First-principles data

B2MgO6Ra2 (R-3m) by r²SCAN → hydrostatic pressure coefficient of the energy gap 112 meV/GPa, calculated dE_g/d ln V -8.79 eV, calculated direct band gap deformation potential ∂Eg,dir/∂ln V -8.79 eV, bulk modulus of elasticity 78.8 GPa
LaNiPtY (Amm2) by r²SCAN → zz component of the Ni electric-field-gradient tensor in its principal axis system 3.77 ×10²¹ V/m², quadrupole asymmetry parameter for nickel 0.66, unsigned quadrupole coupling constant (QCC) of Ni 14.8 MHz, maximum nickel nuclear quadrupole resonance (NQR) frequency 7.91 MHz
Ag3AuLa (I4mm) by r²SCAN → Bader volume averaged over La sites 23.0 Å³, Bader volume averaged over Ag sites 21.1 Å³, Bader volume averaged over Au sites 25.0 Å³
FePt8Cu2 (C2/m) by r²SCAN → N(EF) 0.78 per eV per atom